We ran HSE06 on r2SCAN geometries on a Ga atom (bonded to 5 O; 3.01 Å from the defect) at interstitial H (charge -1; as a hydroxyl; nearest metals In at 2.6 Å, Zn at 2.6 Å, Ga at 3.0 Å, Ga at 3.0 Å and Ga at 3.1 Å) in a-InGaZnO4 at a low density of 5.24 g/cm³ (remark: such values missed their lab check; a learned potential made the glass; metals trap two of the electrons, and in HSE06 such forms are almost never as stable as charge +1) and found that its quadrupole coupling C_Q of ⁷¹Ga is 15.0 MHz.